{"formula": "H₃O⁺-assisted hydrolysis of B(OH)₂–NHSiH₃ (a cluster mimicking SiBN) at the B–N bond in water", "case": "explicit solvation by 3 further H2O, 1 mol dm⁻³ etchant, by an associative mechanism", "xc": "ωB97M-V/C-PCM//B3LYP-D4", "remark": "this method missed its lab check", "ΔG(separated reactants → reactant complex) at 25 °C [kJ mol⁻¹]": 38.2, "Gibbs free energy change at 25 °C from the separated reactants to transition state 1 (B-O bond-forming step) [kJ mol⁻¹]": 41.8, "relative Gibbs energy of intermediate 1 (adduct, 25 °C, separated reactants = 0) [kJ mol⁻¹]": 23.8, "second-intermediate free energy referenced to the free reactants (adduct, 25 °C) [kJ mol⁻¹]": 33.7, "ΔG(TS3, B–N cleavage) vs. separated reactants at 25 °C [kJ mol⁻¹]": 48.4, "relative free energy of the product complex (PC) at 25 °C, with the sum of the isolated reactants set to zero [kJ mol⁻¹]": -22.9}
{"formula": "hydroxylated monoclinic HfO2(-111), with 2.3 terminal OH and 2.3 bridging OH per nm²", "case": "reaction O-H* + SiH2(NEt2)2 → O-SiH2(NEt2)* + HNEt2 (first ligand exchange), 1.31 nm² cell", "xc": "ωB97M-V//r2SCAN+rVV10", "remark": "r2SCAN+rVV10 missed its lab check on barriers; a barrierless path may exist; a higher saddle may lie on the way; a lower path may exist; the by-product is still bonded; the reference surface relaxed to a lower form", "backward barrier from the adsorbed products [eV]": 0.25}
{"formula": "cubic diamond (C)", "case": "Cu on a lattice site (Cu(C)), 300 K, defect conc. 1E20/cm3, q = -1, 2 unpaired e⁻, relaxation-time approx., excl. free-carrier scattering", "xc": "HSE06 (partly with r2SCAN force constants) + T-matrix and Boltzmann transport", "remark": "the same calculation in r2SCAN missed its lab check on dopants that give free carriers; leaves out scattering by the defect's spin or reorientation; rough, as its spin state depends on the k-points", "vibrational frequency below which modes carry 50% of the phonon heat flux [THz]": 6.7, "phonon MFP Λ at κ_cum/κL = 50% [nm]": 170}
{"formula": "a-InGaZnO₄ obtained at a quenching rate of 270 K ps⁻¹", "case": "O atom (bonded to 3 Ga at 1.86 to 1.93 Å), melt-quench model no. 5, without defects", "xc": "r²SCAN", "remark": "such values missed their lab check; a learned potential made the glass", "¹⁷O NMR quadrupolar coupling parameter C_Q [MHz]": 6.42, "asymmetry ηQ of the quadrupole coupling tensor": 0.16}
{"formula": "bare Mo(110)", "case": "reaction Ru(tmm)(CO)3 → C7H5O3Ru* + H* (by C-H scission; Ru(tmm)(CO)3 = tricarbonyl(trimethylenemethane)ruthenium) at a full inhibitor layer of butanal (bound by butanal → C4H7O* + ½ H2; 5.9 per nm²), less one molecule per cell,, 1.54 nm² cell", "xc": "r2SCAN+rVV10", "remark": "not checked against measurements; an unconfirmed saddle; the inhibitors move aside, over an unknown barrier", "ETS − E(separated reactants) [eV]": 1.80, "activation barrier from the adsorbed state [eV]": 2.18, "inhibitor-induced shift in transition-state energy (inhibited minus uninhibited surface, each at its best site) [eV]": 6.99}
{"formula": "substitutional F at the O site in a-InGaZnO with In:Ga:Zn = 2:1:3", "case": "in place of an O atom that was bonded to four In atoms at 2.15, 2.18, 2.22 and 2.28 Å", "xc": "HSE06 (relaxed in HSE06)", "remark": "a learned potential made the glass; not checked against measurements; one site in one model; includes a lasting rearrangement of the glass", "Ec − ε(+1/-1) [eV]": -1.18}
{"formula": "interstitial H at the coincidence interface of NiAl(110) with two sheets of graphene", "case": "1 solute per 1.04 nm², 9:20 surface-cell coincidence, twist 30°, graphene strain 0.8% and -1.2%", "xc": "rev-vdW-DF2", "remark": "not checked against measurements; an idealized interface, with no sites tried inside the graphene", "segregation energy at the most stable site, relative to an interstitial site in bulk NiAl (negative = favourable) [eV]": -1.08}
{"formula": "hydroxylated α-cristobalite SiO₂(101) (single silanols, 4.9 OH/nm²)", "case": "Hf atom (in C12H15HfO; bonded to O and 10 C, and to O of the surface) of the adsorbed product of the step O-Hf(MeCp)2(OMe)* + H2O → O-Hf(MeCp)2(OH)* + MeOH (earlier: Hf(MeCp)2Me(OMe) binds at O-H and loses Me as CH4), surface coverage 0.61 nm⁻²", "xc": "r2SCAN ΔSCF on r2SCAN+rVV10 geometries", "remark": "its lab check passed, but had no case like this; its calibration, in a metal, may not carry over; the product may have lower forms; less sure for a transition metal in a compound", "Hf 4f7/2 core-level binding energy (CLBE, from the surface's pre-adsorption vacuum level, aligned to one measured peak) [eV]": 21.95}
{"formula": "amorphous Ru80Si20", "case": "melt-quenched, atoms at rest", "xc": "LDA + Kubo-Greenwood on PBEsol geometries", "remark": "the same calculation in r2SCAN missed its lab check on glasses; a learned potential made the glass", "residual dc resistivity [μΩ cm]": 124}
{"formula": "gaseous As(NMe2)⁻", "case": "doublet, anion of: (dimethylamido)arsenic", "xc": "ωB97X-D3(BJ)", "E_ZPE [eV]": 2.204}
{"formula": "w-AlN", "case": "substitutional Na on the Al site (Na(Al))", "xc": "r2SCAN with HSE06 band edges + a polaron self-interaction correction", "remark": "the host's gap may be too narrow", "ε(-1/-2) − Ev [eV]": 2.26, "Ec − ε(-1/-2) [eV]": 3.34}
{"formula": "alpha-Ge", "case": "Te on a lattice site (Te(Ge))", "xc": "DD-RSH-CAM", "remark": "an unsure finite-size correction; spin-orbit coupling matters here, and is left out; a charge may not be stable; this method missed its lab check", "ε(+2/+1) − Ev [eV]": 0.45, "Ec − ε(+2/+1) [eV]": 0.26, "ε(+1/0) − Ev [eV]": 0.63, "Ec − ε(+1/0) [eV]": 0.08, "experiment": "Ge (Fd-3m): defect level below the conduction band 0.3 eV (for Te, double donor, deeper level), defect level below the conduction band 0.3 eV (for Te, donor, second of two levels), defect level below the conduction band 0.3 eV (for Te, 300 K, donor), defect level below the conduction band 300 meV (for Te, substitutional donor)"}